Bi₂CuMnO₆ [C2/m, no. 12]
functional: r2SCAN+U
magnetic moment per atom: 0.00 Bohr magnetons per atom